Simulation summary

## Ru in P63/mmc, free-standing 0.27 nm thick (11-20) film, 2 atomic layers
r2SCAN meta-GGA results
remark: magnetic here, unlike the bulk, perhaps spuriously; functionals differ widely on its moments
electronic density of states at the Fermi energy, N(EF): 1.06 states/(eV atom)

## Pt in Fm-3m, free-standing 0.45 nm thick (111) film, 2 atomic layers
RPBE on rescaled PBEsol geometries results
electronic density of states at the Fermi energy, N(EF): 2.62 states/(eV atom)

## tungsten carbide in P-6m2, no. 187, freestanding (11-20) thin film (t = 0.44 nm), 3 atomic layers
PBEsol + non-self-consistent spin-orbit coupling on rescaled r²SCAN geometries results
remark: functionals differ widely on its moments
electronic density of states at the Fermi energy, N(EF): 0.707 states/(eV atom)

## IrSi in Pnma, free-standing 0.47 nm diameter [010] nanowire, 4 atoms per repeat, as Ir2Si2
PBEsol on rescaled r²SCAN geometries results
electronic density of states at the Fermi energy, N(EF): 0.499 states/(eV atom)

## nickel monoaluminide in Pm-3m, no. 221, freestanding (100) thin film (t = 1.29 nm), 9 atomic layers, both faces Al-terminated, with 6.1 F atoms/nm² adsorbed in an ordered layer on the top face
PBEsol on rescaled r²SCAN geometries results
DOS at EF per conductor atom: 0.493 states/(eV atom)

## tungsten in Im-3m, no. 229, freestanding (110) thin film (t = 0.22 nm), 1 atomic layer
RPBE on rescaled r²SCAN geometries results
electronic density of states at the Fermi energy, N(EF): 1.85 states/(eV atom)

## a-Ti36Al54C10, melt-quenched
LDA on PBEsol geometries results
remark: some light atoms bonded to each other; a learned potential made the glass
D(EF): 0.63 states/(eV atom)

## tantalum carbide in Fm-3m, no. 225, vacancies created by randomly removing C atoms, 12.0 per 100 lattice sites, or 24% of the C sites
DFT (PBEsol) results
electronic density of states at the Fermi energy, N(EF): 0.35 states/(eV atom)

## tantalum in Im-3m, no. 229, randomly distributed O interstitials, 12.0 per 100 lattice sites
DFT (PBEsol) results
electronic density of states at the Fermi energy, N(EF): 0.82 states/(eV atom)

## Al3Nb in I4/mmm, randomly placed Nb atoms on Al sites, D022 structure, 6.2 per 100 lattice sites, or 8% of the Al sites
DFT (PBEsol) results
electronic density of states at the Fermi energy, N(EF): 0.33 states/(eV atom)

## RhSi in P213, free-standing 0.75 nm diameter [111] nanowire, 28 atoms per repeat, as Rh14Si14
PBEsol + non-self-consistent spin-orbit coupling on rescaled r²SCAN geometries results
remark: partly reconstructed from the ideal cut
electronic DOS per atom at the Fermi energy (smearing applied, Fermi energy in the bandgap): 0.133 states/(eV atom)

## copper in Fm-3m, no. 225, freestanding (100) thin film (t = 0.72 nm), 4 atomic layers, with 7.8 Cl atoms/nm² adsorbed in an ordered layer on the top face
PBEsol on rescaled r²SCAN geometries results
DOS at EF per conductor atom: 0.362 states/(eV atom)